compound, method, remark, reaction energy without zero-point or thermal corrections [eV], Gibbs free energy of reaction at 200 °C and 1 bar partial pressure of each gas [eV], Gibbs free energy of reaction at 300 °C and 1 bar partial pressure of each gas [eV], Gibbs free energy of reaction at 400 °C and 1 bar partial pressure of each gas [eV]
net ALD reaction Ni(CH2CHCH2)2(g) + 2/3 Si3H8(g) → NiSi2(s) + 5/3 H2(g) + 2 CH3CHCH2(g), RPBE//rev-vdW-DF2, "this method missed its lab check, putting depositions too far uphill", -2.77, -3.81, -4.04, -4.27